First-principles data

We ran MS-PBEl on trigonal Mg₂YAs₂ (space group P3̄m1, No. 164) and found that its density of electronic states g(E) within roughly 0.2 eV on either side of the Fermi level is 0.322 states/eV per atom.